Calculated properties

Formula  Space group  Case  Method  Remark  Result
monoclinic Hf0.5Zr0.5O2, space group P21/c, with Ge on 6.25% and Ce on 6.25% of cation sites  -  zero stress, one Hf14Zr14Ge2Ce2O64 special quasirandom structure (SQS)  r2SCAN+rVV10  -  effective coordination of Ge atoms 5.2; d_mean(Ge), bond length 1.905 Å; effective coordination of Hf atoms 6.5; d_mean(Hf), bond length 2.124 Å; effective coordination of Zr atoms 6.4; d_mean(Zr), bond length 2.126 Å
bare TiN(100)  -  ordered monolayer of the alkyne C20H38 (R-C≡CH → RCC* + ½ H2, R = octadecyl), 3.2 molecules per nm², 2 per cell  rev-vdW-DF2  this kind of calculation missed its lab check; such changes were mostly too negative  ΔWF upon coating 0.73 eV
hydrolysis of the Si–O bond of Si(CH3)F2-OSiH3 (a low-k organosilicate cluster model) in aqueous solution  -  3 additional explicit water molecules, pure water, associative mechanism  PBE0-D3(BJ)/SMD//B3LYP-D4  this method missed its lab check  Gibbs free energy of the reactant complex relative to the separated reactants at 25 °C 24.3 kJ/mol; ΔG‡(TS1) vs. separated reactants (Si–O formation, 25 °C) 49.2 kJ/mol; ΔG(separated reactants → intermediate adduct) at 25 °C 46.2 kJ/mol; Gibbs energy change from the separated reactants to transition state 2 (Si–O bond scission accompanied by 3 hydrogen transfers) at 25 °C 70.2 kJ/mol; ΔG_PC relative to isolated reactants (T = 25 °C) 24.6 kJ/mol
unpassivated (110) face of rutile-structured GeO2  -  ordered monolayer of the carboxylic acid C13H26O2 (R-COOH → RCOO* + H*, R = dodecyl, H* on a surface anion), molecular coverage 2.8 nm⁻², 1 per periodic cell  rev-vdW-DF2  this kind of calculation missed its lab check; sensitive to the slab's thickness; such changes were mostly too negative  vacuum level shift ΔE_vac on coating, excluding band bending -2.59 eV
amorphous 3:2:1 indium-gallium-zinc oxide  -  In atom (with a share of the trapped electrons; neighbours O at 2.10, 2.28 and 2.33 Å; H at 1.86 Å; nearest metal Ga at 2.60 Å; 1.84 Å from the defect) at an O vacancy with one H 2.3 Å away (charge -1; as H on metal; the missing O was bonded to 2 In and 2 Ga; the metals nearest to the vacant site are In at 1.8 Å, Ga at 2.2 Å, In at 2.4 Å, Ga at 2.4 Å and In at 2.8 Å)  r2SCAN  such values missed their lab check, which had only other elements; a learned potential made the glass; metals trap two of the electrons, and in HSE06 such forms are almost never as stable as charge +1  ¹¹⁵In quadrupolar coupling constant C_Q -371 MHz; quadrupole asymmetry parameter η 0.42
initially bare amorphous HfO2, then modified (O replaced by 2 F: 10.0 per nm²)  -  recoil ejection of HfF from the surface, kick along the outward normal to the group HfF as a whole with ligands that it shared with its neighbours, which has 5 Hf-O, 2 Hf-F and 1 F-Hf bonds to the surface and whose Hf lies 3.97 Å below the highest atom, 1.19 nm² cell at 0 K, one trajectory after a recoil of 21.07 eV, the departing fragment being the kicked atoms with any ligands that hung on them, less any that have broken away  r2SCAN molecular dynamics  may be off, as the trajectory didn't conserve energy well; a learned potential made the glass  perpendicular kinetic energy of the ejecting fragment, t = 109.79 fs 6.20 eV; perpendicular kinetic energy of the ejecting fragment, t = 130.51 fs 5.21 eV; perpendicular kinetic energy of the ejecting fragment, t = 154.87 fs 2.74 eV; perpendicular kinetic energy of the ejecting fragment, t = 191.81 fs 1.11 eV; perpendicular kinetic energy of the ejecting fragment, t = 239.66 fs 1.15 eV; perpendicular kinetic energy of the ejecting fragment, t = 298.92 fs 0.55 eV
otherwise clean InAs(110)  -  reaction SiH3* → SiH2* + H* (decomposition of an adsorbed fragment; the group's H moves to a surface In atom that is two bonds from its site, and its Si atom bonds to a surface As atom that is bonded to its site) at two bonded surface atoms (In-SiH3 and As-H), 1.57 nm² cell  r2SCAN+rVV10  not checked against measurements  reaction energy 0.89 eV; reaction energy for forming the product at the most favourable site found 0.70 eV
amorphous GaZnO_x (Ga/Zn = 2/1)  -  O atom (neighbours Ga at 1.85 Å (which has 2 O), Zn at 1.96 Å (4 O), Zn at 2.02 Å (4 O); 3.02 Å from the defect) at an O vacancy holding one H (charge 0; as H on metal; the missing O was bonded to 2 Ga and 1 Zn; nearest metals Zn at 1.7 Å, Ga at 2.1 Å, Ga at 2.5 Å, Ga at 3.0 Å and Ga at 3.2 Å)  LAK on r2SCAN geometries  a learned potential made the glass; it may ionize in a larger cell; this form is never the stable one in HSE06  atomic s spin population ρ_s in the PAW sphere 0.009 electrons; spin-up minus spin-down p occupancy of the atom's PAW sphere 0.082 electrons
SiO2/Si3N4  -  Si dangling bond (backed by three N) with Al in place of the Si (charge 0; 1.8 Å into the amorphous Si3N4 from the interface; nearest its centre are Al at 0.0 Å, N at 1.8 Å and N at 1.8 Å) in a stack  PBEsol on HSE06 geometries  atoms' shifts narrowly missed their lab check; one small model of the interface  defect-induced ΔE_B(N 1s) (initial state, one atom 1.8 Å from the defect center, 3rd highest of 3 distinct values there) -0.39 eV; defect-induced N 1s XPS binding energy shift in the initial-state approximation for an atom located 1.8 Å from the center of the defect, ranked 2nd of the 3 types there in descending order of value -0.26 eV; initial-state N 1s core-level shift (CLS) in binding energy due to the defect for a single atom at 1.8 Å from its centre (highest in value of 3 inequivalent sites there) -0.09 eV; defect-induced initial-state Si 2p CLS of a single atom at 2.8 Å from the centre of the defect -0.03 eV; defect-induced Si 2p core-level binding energy shift (initial-state approximation, mean of 2 atoms at 2.9 Å from the defect centre) -0.04 eV; defect-induced initial-state O 1s CLS of a single atom at 3.2 Å from the centre of the defect 0.22 eV
amorphous InZnO_x (In/Zn = 1/3)  -  O atom (bonded to 1 In and 2 Zn; to 2 In and 2 Zn without the defect; 1.84 Å from the defect) at interstitial H (charge +1; as a hydroxyl; nearest metals Zn at 2.4 Å, Zn at 2.4 Å, Zn at 2.6 Å, Zn at 2.6 Å and In at 2.6 Å)  HSE06 on r2SCAN geometries  such values missed their lab check; a learned potential made the glass  C_Q(¹⁷O) 3.32 MHz
α-cristobalite SiO2(101) slab with single (Q3) silanols at a coverage of 4.9 nm⁻²  -  C atom (in C13H17O4Zr; bonded to 3 H and O) of the adsorbed product of the step O-Zr(MeCp)2(OMe)* + O3 → O-Zr(MeCp)(OMe)(MeCpO3)* (earlier: Zr(MeCp)2Me(OMe) binds at O-H and loses Me as CH4), coverage 0.61 × 10¹⁴ cm⁻²  PBEsol ΔSCF on r2SCAN+rVV10 geometries  its lab check passed, but had no case like this; the product may have lower forms  C 1s core-level binding energy (CLBE, from the surface's pre-adsorption vacuum level, aligned to one measured peak) 292.29 eV
Ir (iridium)  Fm-3m  Mo solute atom at the (111) surface, unreconstructed stepped (332) slab, type-B close-packed step edge with a triangular microfacet, terraces 12.5 Å across, 8.1 Å of step per Mo atom  PBEsol  the same calculation in r2SCAN+rVV10 missed its lab check  step-edge binding energy E_b (most favourable terrace site to most favourable step site, positive for attraction to the step) 0.33 eV; change in step line energy upon Mo segregation from the terrace to the step edge -40 meV/Å; base-10 logarithm of the occupation of the most favourable step site relative to the most favourable terrace site (dilute Boltzmann approximation, 25 °C) 5.6; base-10 logarithm of the occupation of the most favourable step site relative to the most favourable terrace site (dilute Boltzmann approximation, 200 °C) 3.5; base-10 logarithm of the occupation of the most favourable step site relative to the most favourable terrace site (dilute Boltzmann approximation, 400 °C) 2.5
shorted metal-insulator-metal capacitor with RuAl(110) electrodes and a wurtzite AlN(0001) dielectric  -  8 cation planes thick, CsCl-type RuAl strained to fit the film, abrupt single-domain model, polarized from bottom to top, with one N moved from the film's outermost layer into the electrode at the top interface, one per 83 Å², neutral cell, planes counted from the interface that the polarization points away from  r2SCAN+rVV10  not checked against measurements; the electrode is strained by up to 6.2%; an electrode reconstructed  change in band position relative to the Fermi level in cation plane 7 on introducing the defect -0.34 eV; change in band position relative to the Fermi level in cation plane 8 on introducing the defect -0.14 eV
organosilicate glass (SiCOH) with 25% of its bridges as Si-CH2-Si (Si32C16O48H32 model)  -  reaction Si-C + CH3OH → Si-OCH3 + H-C of one molecule with one Si-C bond, a single typical 1.85 Å bond between the attacked Si (bound to 2 O, 2 C) and the leaving C (bound to 2 H, 2 Si, angles to the bond 109°, 109°, 110°)  r2SCAN on r2SCAN+rVV10 geometries  barely checked against measurements; the glass is a bond-switching model; probably about 0.2 eV too low, to judge by coupled cluster on molecules  barrier height ΔE‡ relative to the infinitely separated molecule and glass 2.17 eV; energy barrier relative to the most stable pre-reaction complex at the bond 2.00 eV
amorphous 2:3:1 indium-gallium-zinc oxide  -  O atom (bonded to 3 In and 1 Zn; to 2 In and 1 Zn without the defect; 3.04 Å from the defect) at interstitial H (charge -1; as a hydroxyl; nearest metals Ga at 2.3 Å, In at 2.8 Å, In at 2.8 Å, In at 2.9 Å and Ga at 2.9 Å)  r2SCAN  not checked against measurements; a learned potential made the glass; metals trap two of the electrons, and in HSE06 such forms are almost never as stable as charge +1; includes a lasting rearrangement of the glass; without the cell's charged background, about 0.2 eV higher per unit of positive charge; with the core hole its sign may differ  O 1s binding energy shift without final-state effects, relative to the O average in the defect-free film 0.27 eV; change in the atom's initial-state O 1s binding energy on introducing the defect -0.05 eV
fluorite calcium fluoride  -  interstitial hafnium atom (Hf_i), in the lowest-energy configuration along its migration path  PBEsol  a rival form or path lies close; not checked against measurements  relaxation volume in charge state +2 with the Fermi level at the valence band maximum 23.2 Å^3; V_rel (q = +2, E_F = CBM) 44.9 Å^3